| compound | space group | system | theory | remark | result |
|---|---|---|---|---|---|
| Ir2CoGa | P4/mmm | - | r2SCAN meta-GGA | not the ground state | N(E) within ~0.2 eV of E$_{F}$ 0.502 states/eV per atom; Fermi velocity averaged over the Fermi surface 4.246 10⁵ m/s; spin polarization near the Fermi level -53.46 %; maximum site-projected spin moment 2.362 μB |
| SrLaAu$_{2}$P$_{2}$ | No. 164 | uniaxial strain ∥ [11$\bar{2}$0]: -3.6%, transverse dimensions constant | r2SCAN-L | - | N(E) within ~0.2 eV of E$_{F}$ 0.352 states/eV per atom |
| YAgGe | No. 186 | - | DFT-LDA | - | N(E) within ~0.2 eV of E$_{F}$ 0.157 states/eV per atom |
| ordered SnS$_{1.5}$Se$_{0.5}$ | No. 156 | - | TASK | - | N(E) within ~0.2 eV of E$_{F}$ 0.241 states/eV per atom |
| TiTa$_{2}$CN$_{2}$ | No. 156 | - | r2SCAN meta-GGA | - | N(E) within ~0.2 eV of E$_{F}$ 0.442 states/eV per atom; spin polarization near the Fermi level 20.36 %; maximum site-projected spin moment 0.417 μB |
| BaPtTe | No. 187 | - | DFT (PBEsol) | - | N(E) within ~0.2 eV of E$_{F}$ 0.199 states/eV per atom; VRH shear modulus G 27.46 GPa; E$_{Hill}$ 72.25 GPa; elastic stiffness c11 128.7 GPa; elastic stiffness c12 82.05 GPa; elastic stiffness c13 33.28 GPa |
| RbSrMg4 | F-43m | on the lattice of BaSrMg4 | HSE06 hybrid DFT | doubtful | N(E) within ~0.2 eV of E$_{F}$ 0.722 states/eV per atom |
| YNiCuZn | No. 160 | - | r2SCAN+SOC | - | N(E) within ~0.2 eV of E$_{F}$ 0.545 states/eV per atom |